First-principles data

At the HSE06 hybrid DFT level, rhombohedral Mg7S5SeTe (space group R3m) shows a mean electron mass of 0.31 electron masses.
At the r2SCAN meta-GGA level, rhombohedral B5PAsSb3 (space group R3m) shows a hole mass (harmonic mean over directions) of 0.217 m_e.
According to r2SCAN-L, tetragonal Hf5Pt3 intermetallic (space group P-4m2) has a volume of 18.7 Å³ per atom.
At the GFN1-xTB (tight binding) level, monoclinic Si2SnGe (space group Cc) (+1% [001] uniaxial strain) shows an energy relative to the unstrained cell of 0.725 meV/atom and a uniaxial stress, positive in tension of 0.940 GPa.
At the r2SCAN+SOC level, orthorhombic Sr2CuS3 (strontium copper sulfide) (space group Immm) (in the unit cell of Ba2CuS3) shows a density of states within about 0.2 eV of the Fermi level of 0.124 states/eV per atom.
According to DFT (PBEsol), WNi4Cu (space group F-43m) has a density of states within about 0.2 eV of the Fermi level of 0.932 states/eV per atom, a shear modulus (Hill average) of 114.5 GPa, a Young's modulus (Hill average) of 298.3 GPa, an elastic constant C11 of 371.3 GPa, an elastic constant C12 of 191.8 GPa and an elastic constant C44 of 134.8 GPa.
At the optB88-vdW level, tetragonal Ge3Si2 (space group I41/amd) shows a volume of 22.6 Å³ per atom.
At the DFT (PBEsol) level, orthorhombic Ga5NP4 (space group Imm2) shows a calculated smallest direct gap of 0.272 eV.
At the r2SCAN meta-GGA level, monoclinic BiSbIn2S6 (space group Pm) shows a hole mass (harmonic mean over directions) of 0.894 m_e and a highest zone-centre vibration of the computed cell of 302.2 cm⁻¹.
According to DFT-LDA, Mg2SiS4 (space group I-42m) has a volume of 22.1 Å³ per atom.
According to r2SCAN meta-GGA, tetragonal ScTiPt2 intermetallic (space group P4/mmm) has an energy of formation of -1.08 eV per atom.
According to OFR2, cubic Sc6Ga2N (scandium gallium nitride) (space group Fm-3m) (-0.5% (001) biaxial strain) has a calculated band gap of 0.00 eV.
According to r2SCAN meta-GGA, monoclinic Y4SiGe3O14 (space group Pm) has a highest zone-centre vibration of the computed cell of 967.9 cm⁻¹ and an energy of mixing from Y2Si2O7 and Y2Ge2O7 in the P21/m structure of 1.972 meV/atom.
At the rev-vdW-DF2 level, trigonal Hf3S3Se2Te (space group P3m1) (+2.25% (0001) biaxial strain) shows a density of states within about 0.2 eV of the Fermi level of 0.180 states/eV per atom, an energy relative to the unstrained cell of 10.07 meV/atom and a mean in-plane stress, positive in tension of 2.951 GPa.
At the PBEsol+U level, rhombohedral Li2MgZnN2 (lithium magnesium zinc nitride) (space group R3m) shows a hole mass (harmonic mean over directions) of 0.437 m_e.
At the WC level, triclinic BaSr2Ga3 intermetallic (space group P-1) shows an energy of mixing from BaGa and SrGa in the R-3m structure of -1.423 meV/atom.
At the HSE06 hybrid DFT level, tetragonal AgAu2In intermetallic (space group P4/mmm) shows a volume of 18.6 Å³ per atom.
According to DFT-LDA, tetragonal Li2MgSiTe4 (space group I-42m) (-2% [100] uniaxial strain) has an energy relative to the unstrained cell of 0.732 meV/atom and a uniaxial stress, positive in tension of -0.388 GPa.
At the DFT-LDA level, hexagonal La3PdAl3Si2 (lanthanum palladium aluminum silicide) (space group P-62m) shows a density of states within about 0.2 eV of the Fermi level of 0.496 states/eV per atom.
At the HSE06 hybrid DFT level, rhombohedral Ba3Sb2O8 (space group R-3m) (-2.4% (0001) biaxial strain) shows a calculated smallest direct gap of 4.812 eV, an energy relative to the unstrained cell of 6.680 meV/atom and a mean in-plane stress, positive in tension of -2.624 GPa.
At the DFT (PBEsol) level, Ge3Si2C (space group P3m1) (-0.5% biaxial strain in the (10-10) plane) shows a calculated band gap of 0.00 eV.
At the rev-vdW-DF2 level, rhombohedral aluminum monosulfide (space group R-3m) (remark: without LO-TO splitting) shows a top optical phonon of 490 cm⁻¹.
According to DFT (PBEsol), cubic In2Co6CN (space group Fm-3m) has a net moment of 0.43 μB per atom.
According to r2SCAN+rVV10, cubic perovskite MoBaO3 has a volume of 13.1 Å³ per atom.